DFT results

When Pd4Te5S3 (space group P3m1) is calculated with SCAN+rVV10, the density of states within about 0.4 eV of the Fermi energy is 0.431 states/eV per atom.